Calculated properties

According to r2SCAN+rVV10, Tb5Te7 [C2/m, #12] (remark: 4f moments left out) has a net magnetic moment μ of 0.00 Bohr magnetons per atom.
According to r2SCAN+rVV10, Bi2Pr3Te [C2/c, #15] (remark: 4f moments left out) has a net magnetic moment μ of 0.00 Bohr magnetons per atom.